First-principles data

| Crystal | Symmetry | Method | Remark | Net moment [μB per atom] |
|---|---|---|---|---|
| KPtGa2 | P-3m1 | r2SCAN+rVV10 | - | 0.00 |
| ScIn2O2 | P-3m1 | r2SCAN | - | 0.00 |
| ErNb₄Se₈ | P6₃/mmc, hexagonal | r2SCAN+rVV10 | 4f moments left out; the magnetic order is undecided | 0.04 |
| Nb2O5 | I-4m2 | r2SCAN | - | 0.00 |
| CsSc₄As₂Te₃ | P6̄m2, hexagonal | r2SCAN+rVV10 | - | 0.00 |
| Ti5CN3 | P1 | r2SCAN | - | 0.00 |
| Y₂Zr₃CN₄ | R3m, rhombohedral | r2SCAN | - | 0.00 |
| ordered Ba₀.₅Ca₀.₅CO₃ | P2₁/m, monoclinic | r2SCAN | - | 0.00 |
| AgAlSi2As4 | I-4 | HSE06 | - | 0.00 |
| MgMnO₃ | R3c, rhombohedral | HSE06 | - | 0.60 |
| Mg₁₅V₂O₁₈ | C2/m, monoclinic | r2SCAN+U | - | 0.00 |
| Sc₂HfIr | Cmcm, orthorhombic | r2SCAN | - | 0.00 |
| CeUSb2 | P-3m1 | r2SCAN | - | 1.00 |
| AcO(NO₃) | P6̄2c, hexagonal | r2SCAN | - | 0.00 |
| Al3TiMo6N12 | P312 | r2SCAN | - | 0.00 |
| Ni3IrAs4Se4 | P1 | r2SCAN | the magnetic order is undecided | 0.00 |
| Mn₁₆O₄₈AtCl₁₅ | Pm, monoclinic | HSE06+D3 | - | 0.00 |
| TiO | P6̄2m, hexagonal | PBEsol | - | 0.00 |
| ordered ZrGe₀.₇₅Si₁.₂₅ | I4̄m2, tetragonal | r2SCAN | - | 0.00 |
| RbZrAsSe | R3m | r2SCAN | - | 0.00 |
| TiVCN | R3m | r2SCAN | - | 0.00 |
| Pt₂B | R3m, rhombohedral | r2SCAN | - | 0.00 |
| Sc₂GeSe | Cmcm, orthorhombic | r2SCAN | - | 0.00 |
| Ti₉Si₅Te₂ | P2₁/c, monoclinic | r2SCAN | - | 0.00 |
| ordered Rb₀.₅Na₀.₅InF₃ | Pc, monoclinic | r2SCAN+rVV10 | - | 0.00 |
| Li₄Mg₅Zn₁₆Se₂₁Cl₄ | I4̄m2, tetragonal | r2SCAN | - | 0.00 |
| ordered Cd₀.₂₅Zn₀.₇₅SnN₂ | C2, monoclinic | r2SCAN+rVV10 | - | 0.00 |
| Ba₄Sn₂O | P2₁/m, monoclinic | r2SCAN+rVV10 | - | 0.00 |
| ZrCuSn | P6₃/mmc, hexagonal | r2SCAN | - | 0.00 |
| Mo₃CoGe₈ | C2/m, monoclinic | r2SCAN | the magnetic order is undecided | 0.00 |
| KPbBiTeO₆ | P1, triclinic | r2SCAN | - | 0.00 |
| AlPoI | Pmn2₁, orthorhombic | r2SCAN+rVV10 | - | 0.00 |